First-principles data

crystal	space group	functional	modulus of elasticity in shear [GPa]	Young's modulus E [GPa]
SrAl2Si3S10	P4/mcc	DFT (r2SCAN)	15	37
MgBe4TeSe4	P21	r2SCAN+rVV10	40	101
Mg3Cu2	P4132	DFT-LDA	35	90
LaPt3Al2	P6/mmm	DFT (r2SCAN)	81	208
Nb3B2	P4/mbm	DFT (r2SCAN)	176	426
AlIrO3	P6_3/mmc	DFT (r2SCAN)	131	337
ordered Ga1.125Al0.875O3	Pm	DFT (r2SCAN)	93	241
La2ZnO4	I4/mmm	DFT (r2SCAN)	58	152
Ti4MoSi4	P4_12_12	DFT (r2SCAN)	111	274
NiAs-type magnesium selenide	-	r2SCAN+rVV10	39	98
Li2WO2(OH)4	C2/m	r2SCAN+D4	30	75
potassamide (KNH2)	P2_1/m	DFT (r2SCAN)	11	27
alpha-vanadium oxysulfate	-	r2SCAN+rVV10	56	133
ordered TiGe0.25Si1.75	I2_12_12_1	DFT (r2SCAN)	119	281
Sr6Cd2As2S5	R-3m	r2SCAN+rVV10	35	86
Pd4Sn	R-3m	DFT (r2SCAN)	45	124
ReCo2Ni2	C2/m	DFT (r2SCAN)	119	309
NiPt4Te4	P2/m	DFT (r2SCAN)	35	95
Zn11Fe6Ti6O32	R32	r2SCAN+U	67	177
Pb3Se2S	Pnma	r2SCAN+rVV10	31	79
Tm2OS2	P2_1/c	r2SCAN+rVV10	52	135
La6Sn2C	Fm-3m	DFT (r2SCAN)	21	55
HoPdSb	F-43m	DFT (r2SCAN)	50	127
ZnAlMoO4	R3m	DFT (r2SCAN)	91	239
VRu2Ir2	C2/c	DFT (r2SCAN)	177	451
KPt2Hg4	P4/mmm	DFT (r2SCAN)	15	41
CuZnScO3	R3m	DFT (r2SCAN)	46	126
CuVO3	C2/m	DFT (r2SCAN)	32	87
AgV2O6	Pbcn	r2SCAN+U	53	139
ordered PtTe1.5S0.5	P-3m1	r2SCAN+rVV10	32	79
Cs3ScAs2	Ibam	DFT (r2SCAN)	8	21
Ba3Ir4Zn4	I-43m	DFT (r2SCAN)	41	106